According to PBEsol, Zn2SSe (space group P3m1) (at p = 1.5 GPa) has a change in volume of -1.989 %. According to PBEsol, Y2O2Se (space group I4/mmm) (at p = 3 GPa) has a change in volume of -3.070 %. At the r2SCAN level, tetragonal SrBi2Ta2O9 (at p = 4 GPa) shows a change in volume of -2.899 %. At the PBE level, NiCu2Zn (space group P4/mmm) (at p = 8 GPa) shows a change in volume of -4.836 %.